Calculated properties

At the r2SCAN+rVV10 level, C₂H₄NaO₆P (P2/c, #13) shows an O 2p orbital occupancy per atom of 4.8 and an occupied O 2p band centre relative to the VBM of -2.78 eV.
At the r²SCAN level, BiSnSbO₆ (P312, #149) shows a Bi 6s orbital occupancy per atom of 1.8, an occupied Bi 6s band centre relative to the VBM of -8.36 eV, a Bi 6p orbital occupancy per atom of 1.2, an occupied Bi 6p band centre relative to the VBM of -4.12 eV, a Sn 5s orbital occupancy per atom of 0.6 and an occupied Sn 5s band centre relative to the VBM of -6.89 eV.
At the r²SCAN level, Zn₃Ga₃Al (P6₃/m, #176) shows an Al 3p orbital occupancy per atom of 2.1 and a centroid of the occupied Al 3p PDOS (EF = 0) of -4.84 eV.
According to r2SCAN+U, Ba2NiPuO6 (Fm-3m) has a Ba 5p orbital occupancy per atom of 5.9, an occupied Ba 5p band centre relative to the VBM of -11.37 eV, a Ni 3d orbital occupancy per atom of 8.2, an occupied Ni 3d band centre relative to the VBM of -3.25 eV, a Pu 6d orbital occupancy per atom of 1.8 and an occupied Pu 6d band centre relative to the VBM of -3.86 eV.
At the r2SCAN+rVV10 level, BiIn2GaS6 (C2/c) shows a Bi 6s orbital occupancy per atom of 2.0, an occupied Bi 6s band centre relative to the VBM of -9.79 eV, a Bi 6p orbital occupancy per atom of 2.1, an In 5s orbital occupancy per atom of 0.9, an occupied In 5s band centre relative to the VBM of -6.19 eV and an In 5p orbital occupancy per atom of 1.5.
At the r²SCAN level, Ca₆Pt₅Au (Immm, #71) shows a Pt 5d orbital occupancy per atom of 9.5, a centroid of the occupied Pt 5d PDOS (EF = 0) of -2.63 eV, an Au 5d orbital occupancy per atom of 9.8 and a centroid of the occupied Au 5d PDOS (EF = 0) of -4.77 eV.
At the r²SCAN level, quaternary Heusler MnFeCoGa shows a Ga 4s orbital occupancy per atom of 1.3, a centroid of the occupied Ga 4s PDOS (EF = 0) of -7.57 eV, a Ga 4p orbital occupancy per atom of 2.9 and a centroid of the occupied Ga 4p PDOS (EF = 0) of -3.71 eV.
At the r²SCAN level, SrCuAlGe₂ (I-4m2, #119) shows a Cu 3d orbital occupancy per atom of 9.8, a centroid of the occupied Cu 3d PDOS (EF = 0) of -3.51 eV, an Al 3p orbital occupancy per atom of 2.2, a centroid of the occupied Al 3p PDOS (EF = 0) of -4.99 eV, a Ge 4s orbital occupancy per atom of 1.4 and a centroid of the occupied Ge 4s PDOS (EF = 0) of -9.34 eV.
According to r²SCAN, HfNiGe₂ (P4/nmm, #129) has a Ge 4p orbital occupancy per atom of 2.9 and a centroid of the occupied Ge 4p PDOS (EF = 0) of -3.59 eV.
According to r²SCAN, MnAuAsO (P4/nmm) has an As 4p orbital occupancy per atom of 3.7, a centroid of the occupied As 4p PDOS (EF = 0) of -3.37 eV, an O 2p orbital occupancy per atom of 5.2 and a centroid of the occupied O 2p PDOS (EF = 0) of -5.05 eV.
At the r²SCAN level, Pd₂Au₃Sn₂ (C2/m, #12) shows a Sn 5p orbital occupancy per atom of 2.7 and a centroid of the occupied Sn 5p PDOS (EF = 0) of -4.21 eV.
At the r2SCAN+U level, Fe₇(AsO₄)₆ (P-1, #2) shows a Fe 3d orbital occupancy per atom of 5.8, an occupied Fe 3d band centre relative to the VBM of -5.39 eV, an As 4s orbital occupancy per atom of 0.5, an occupied As 4s band centre relative to the VBM of -10.40 eV, an As 4p orbital occupancy per atom of 1.2 and an occupied As 4p band centre relative to the VBM of -6.44 eV.